Calculated properties

| formula | symmetry | case | functional | remark | result |
|---|---|---|---|---|---|
| cubic NaCaTiBiO6 | F-43m, No. 216 | - | DD-r2SCANH | - | computed min. direct gap 3.252 eV |
| C4H7N3Te2 | P21/c | - | DFT-LDA | doubtful: it includes the strain energy of another functional's geometry | formation enthalpy 0.0 eV/atom |
| rhombohedral lanthanum iron oxide | R-3c, No. 167 | ++−− spin pattern | DFT (PBEsol) | doubtful | ΔE vs. the FM-start solution 103.8 meV per Fe atom |
| rhombohedral Sn2LaTaO6 | R-3, No. 148 | - | mBJ | - | direction-averaged hole mass m_h (harmonic mean) 0.814 m0 |
| tetragonal ordered Hg0.4Zn0.6Te | I-4m2, No. 119 | - | Stillinger-Weber (force field) | - | volume 30 A^3/atom |
| Rb3CsAg2Bi2 | Pm | - | PET-OMat-S (machine-learned potential) | - | formation enthalpy -0.3 eV/atom |
| CuBi2F8 | C2/m | - | r2SCAN meta-GGA | doubtful: it includes the strain energy of another functional's geometry | formation enthalpy -2.3 eV/atom |
| monoclinic dizinc stannate | C2/m, No. 12 | - | OFR2 | - | computed electronic band gap 1.3 eV |